First-principles data

| crystal | symmetry | system | method | result |
|---|---|---|---|---|
| FeMnTa2(110) surface | #123 | film 8.6 angstroms in thickness | DFT (r2SCAN) | mean distance to the nearest neighbour 2.591 Å; distance between the film's outermost nuclei 6.575 Å; shortest distance between two atoms 2.539 Å |
| CaF12Sb2 | - | Va_{F}^× (site 5 of 6) in a sheet, pure-element reservoirs, 30-atom supercell | DFT-PBEsol | defect formation energy 3.6 eV |